Calculated properties

crystal & system & method & electronic energy of the quartet relative to the doublet [eV] \\
\hline
gaseous TaCl2(OH)⁻ & doublet, rearranged, anion of: dichloro(hydroxo)tantalum & ωB97M-V//ωB97X-D3(BJ) & 0.26 \\